DFT results

When Pd16S7 (space group I-43m) is calculated with r²SCAN, the calculated density is 8.81 g/cm³, the decomposition energy (negative if stable) is -3 meV atom⁻¹, the cohesive energy of the solid is 4.05 eV/atom and the DOS at the Fermi level is 0.68 per eV per atom.
When CuKO (space group I4/mmm) is calculated with r2SCAN+U, the net spin moment is 0.00 μB/atom.
We ran r²SCAN on Mn2CoAl (space group F-43m) and found that its G-modulus is 93 GPa and its Young's modulus (Y) is 216 GPa.
We ran HSE06 on AlCuS4Sn (space group P4122) and found that its calculated energy gap is 1.77 eV.
We ran r²SCAN on S2Sc3Te2 (space group C2/m) and found that its specific surface energy of the easiest face in its most favourable termination is 0.32 J m⁻² and its electron work function for the energetically most favorable surface orientation and termination is 4.43 eV.
When AlHg8Mg7O16 (space group C2/m) is calculated with r2SCANh, the calculated energy gap is 0.00 eV.
We ran r2SCAN+U on O13Si4V4 (space group P-1) and found that its calculated density is 3.68 g/cm³ and its decomposition energy (negative if stable) is 78 meV atom⁻¹.
When Y5Si4 (space group P21/c) is calculated with r²SCAN, the V/N is 23.5 Å³/atom.
When Ag2PbS2Se (space group Cmc21) is calculated with HSE06+D3, the ΔHf is -0.09 eV/atom.
We ran r2SCAN+rVV10 on InPd2Sr (space group P63/mmc) and found that its calculated density is 7.42 g/cm³, its decomposition energy (negative if stable) is 25 meV atom⁻¹, its cohesive energy of the solid is 4.04 eV/atom and its DOS at the Fermi level is 0.43 per eV per atom.
We ran r²SCAN on the (010) surface of CuGePSe (space group Pca21) and found that its surface energy σ is 0.28 J m⁻².
We ran the study of doping limits (r2SCAN, against HSE06's band edges) on Cd2K2O3 (space group P21/c) and found that its upper limit of the Fermi level under n-type doping, measured down from the CBM is -0.93 eV and its p-type doping limit above the VBM is 0.80 eV.